Simulation summary

formula	space group	method	remark	result
Ca2BiNbO6	No. 12	HLE17	-	reciprocal of the direction-averaged inverse hole effective mass 0.617 m₀
Al3B2As5	No. 44	r²SCAN	-	reciprocal of the direction-averaged inverse hole effective mass 0.250 m₀
LiTiNO	No. 59	PBEsol	-	reciprocal of the direction-averaged inverse hole effective mass 0.368 m₀; G_VRH 111.7 GPa; Hill-averaged Young's modulus 270.0 GPa; ν_VRH 0.208; longitudinal sound velocity v_l (polycrystalline) 8.790 km s⁻¹
Rb2NaKH4	No. 65	r²SCAN	doubtful	reciprocal of the direction-averaged inverse hole effective mass 1.143 m₀
Cu2CaCl4	No. 111	PBEsol	doubtful	reciprocal of the direction-averaged inverse hole effective mass 2.491 m₀
V4I3Br5	Cm	rVV10	not the ground state; doubtful	reciprocal of the direction-averaged inverse hole effective mass 2.826 m₀
KAg2PSe4	No. 121	mBJ	-	reciprocal of the direction-averaged inverse hole effective mass 0.575 m₀
Cs4AuI2Cl	P2/m	mBEEF	doubtful	reciprocal of the direction-averaged inverse hole effective mass 2.267 m₀
SnSiO4	No. 17	vdW-DF3-opt1	doubtful	reciprocal of the direction-averaged inverse hole effective mass 3.428 m₀
Mg2SnGeP4	No. 82	PBEsol	-	reciprocal of the direction-averaged inverse hole effective mass 0.292 m₀; G_VRH 28.16 GPa; Hill-averaged Young's modulus 73.79 GPa; largest normal-mode wavenumber at the simulation cell's Brillouin-zone center 375.1 cm⁻¹; E_mix (ref. MgGeP2 and MgSnP2, both I-42d) 3.898 meV atom⁻¹; ν_VRH 0.310
Rb4ClBr3	Pm-3m	r²SCAN	-	reciprocal of the direction-averaged inverse hole effective mass 1.563 m₀
AgGaSiSe4	No. 82	PBEsol	-	reciprocal of the direction-averaged inverse hole effective mass 0.963 m₀; G_VRH 21.14 GPa; Hill-averaged Young's modulus 53.47 GPa; second-order elastic constant C11 54.89 GPa; second-order elastic constant C12 23.12 GPa
PbHgTeSe	No. 8	LDA	doubtful: it relaxed to a cell whose proportions differ from the given one's by over 8%	reciprocal of the direction-averaged inverse hole effective mass 0.573 m₀
CsNO2	No. 8	PBEsol	doubtful	reciprocal of the direction-averaged inverse hole effective mass 3.008 m₀
NaScCuAgCl6	No. 146	PBEsol	doubtful	reciprocal of the direction-averaged inverse hole effective mass 2.937 m₀
Ag2NbAsO6	No. 2	AM05	-	reciprocal of the direction-averaged inverse hole effective mass 2.526 m₀